DFT results

α-cristobalite SiO2(101) with 4.9 Q³ silanols/nm², N atom (in C12H33N4Ti; bonded to 2 C and Ti; N-C 1.45 to 1.46 Å, N-Ti 1.98 Å) of reacted Ti(NEtMe)4 (turned into C12H33N4Ti (with H from the slab, on O)), surface coverage 0.61 nm⁻² | PBEsol ΔSCF on r2SCAN+rVV10 geometries (remark: its lab check passed, but had no case like this; other products may be lower) | N 1s core ionization energy (relative to the vacuum level of the surface with no adsorbate, calibrated using one experimental peak): 402.82 eV
AlN(10-10), with one F on each top Al and one H on each top N, surface N atom (bonded to H and 3 Al; 1.6 Å below the surface's top heavy atom; one of 6 alike) | PBEsol ΔSCF on r2SCAN+rVV10 geometries (remark: its lab check passed, but had no case like this) | binding energy Eb of the nitrogen 1s level with respect to the vacuum level on a scale anchored to one measured peak: 404.60 eV | N 1s binding energy shift relative to the substrate peak: 1.10 eV
a-HfO2 between two TiN(001) contacts (5.2 extra O/nm²), N atom (bonded to 5 Ti at 2.06 to 2.13 Å; 2.2 Å into the electrode from the electrode's outer plane) in a stack | PBEsol ΔSCF on r2SCAN geometries (remark: atoms' shifts narrowly missed their lab check; one small model of the interface; the stack has a lower, rebuilt form) | nitrogen 1s photoelectron binding energy Eb below the Fermi level, calibrated to one experimental reference line: 396.98 eV | N 1s core-level shift (CLS) with respect to the mean line inside the electrode: -0.52 eV | initial-state N 1s binding-energy shift with respect to the average line position in the electrode interior: -0.41 eV | N 1s BE shift due to final-state effects, relative to the mean BE inside the electrode: -0.11 eV
bare (10-10) face of GaN, surface N atom (bonded to H and 3 Ga; level with the adsorbate-free surface's top heavy atom) beside reacted MeOH (split into CH3O (on Ga) and H (on N)), surface coverage 1.01 nm⁻² | HSE06 ΔSCF on r2SCAN+rVV10 geometries (remark: its lab check passed, but had no case like this; other products may be lower) | N 1s core ionization energy (relative to the vacuum level of the surface with no adsorbate, calibrated using one experimental peak): 402.57 eV | N 1s binding energy shift relative to the substrate peak: 0.79 eV
bare a-InGaZnO4 surface, N atom (in H8NSi3; bonded to 3 Si, and to Zn of the surface) of reacted trisilylamine (split into H8NSi3 (on O and Zn) and H (on Ga)), surface coverage 0.86 nm⁻² | HSE06 ΔSCF on r2SCAN+rVV10 geometries (remark: its lab check passed, but had no case like this; one small patch, and a learned potential made the glass; other products may be lower) | N 1s core ionization energy (relative to the vacuum level of the surface with no adsorbate, calibrated using one experimental peak): 404.73 eV
bare TiN(100), surface N atom (bonded to 5 Ti, and to Ru of the adsorbate; 0.2 Å below the adsorbate-free surface's top heavy atom) beside the adsorbed product of the step RuCp2 → Ru(C5H5)* + C5H5*, coverage 0.86 per nm² | RPBE ΔSCF on r2SCAN+rVV10 geometries (remark: its lab check passed, but had no case like this; the product may have lower forms) | binding energy of the N 1s photoemission line (zero at the Fermi level, calibrated using one measured line): 397.71 eV | N 1s binding energy shift relative to the substrate peak: 0.49 eV
bare (001) surface of C54-TiSi2, N atom (bonded to H, C and N, and to Ti of the surface) of intact adsorbed benzotriazole, surface coverage 0.64 nm⁻² | PBEsol ΔSCF on r2SCAN+rVV10 geometries (remark: its lab check passed, but had no case like this; the thin slab distorts; the surface is metastable, as it has a lower form) | binding energy of the N 1s photoemission line (zero at the Fermi level, calibrated using one measured line): 400.77 eV
Ru(0001), with a quarter layer of O in hcp hollows (2×2), N atom (in C4H12N2Si; bonded to 2 C and Si, and to Ru of the surface) of reacted SiH2(NMe2)2 (split into C4H12N2Si (on O and Ru) and 2 × H (on Ru)), coverage 0.99 per nm² | r2SCAN ΔSCF on r2SCAN+rVV10 geometries (remark: its lab check passed, but had no case like this; other products may be lower) | binding energy of the N 1s photoemission line (zero at the Fermi level, calibrated using one measured line): 398.65 eV
a-Si3N4 with 4.3 NH2 sites and 4.3 NH sites per nm² of surface, surface N atom (bonded to H and Si, and to Si of the adsorbate; 0.2 Å below the adsorbate-free surface's top heavy atom) beside reacted SiF4 (split into F3Si (on N) and F (on Si)), surface coverage 0.86 nm⁻² | HSE06 ΔSCF on r2SCAN+rVV10 geometries (remark: its lab check passed, but had no case like this; one small patch, and a learned potential made the glass; the surface is metastable, as it has a lower form; other products may be lower) | N 1s core ionization energy (relative to the vacuum level of the surface with no adsorbate, calibrated using one experimental peak): 402.32 eV | N 1s binding energy shift relative to the substrate peak: 1.25 eV
nitrided SiO2 on Si(001), N atom (bonded to 3 Si at 1.72 to 1.80 Å; 0.4 Å into the amorphous SiO2 from the interface) in a stack | r2SCAN ΔSCF on HSE06 geometries (remark: atoms' shifts narrowly missed their lab check; one small model of the interface) | N 1s peak position in binding energy (zero at the Si VBM, one-point experimental calibration): 397.66 eV
bare α-Al2O3 (0001) substrate, N atom (bonded to 2 C and Si, and to Al of the surface) of intact adsorbed SiH3(NiPr2), surface coverage 0.73 nm⁻² | PBEsol ΔSCF on r2SCAN+rVV10 geometries (remark: its lab check passed, but had no case like this; at best metastable, as a reacted form is lower) | N 1s core ionization energy (relative to the vacuum level of the surface with no adsorbate, calibrated using one experimental peak): 404.72 eV
amorphous HfO2 surface at a coverage of 6.7 OH per nm², N atom (bonded to H, C and N) of intact adsorbed 1,2,4-triazole, surface coverage 0.84 nm⁻² | PBEsol ΔSCF on r2SCAN+rVV10 geometries (remark: its lab check passed, but had no case like this; one small patch, and a learned potential made the glass) | N 1s core ionization energy (relative to the vacuum level of the surface with no adsorbate, calibrated using one experimental peak): 406.36 eV